Computed values

## Sc3O [P-3m1]
a learned potential, at 300 K with vibrations, on a structure that the potential relaxed and DFT didn't results
vibrationally corrected equilibrium volume at 300 K (machine learning interatomic potential): 18.92 Å³/atom

## Hf15NbGe16 [Cm]
a learned potential, at 300 K with vibrations, on a structure that the potential relaxed and DFT didn't results
vibrationally corrected equilibrium volume at 300 K (machine learning interatomic potential): 18.12 Å³/atom

## Lu2BiO2 [I4/mmm, No. 139]
a learned potential, at 300 K with vibrations, on a structure that the potential relaxed and DFT didn't results
vibrationally corrected equilibrium volume at 300 K (machine learning interatomic potential): 18.86 Å³/atom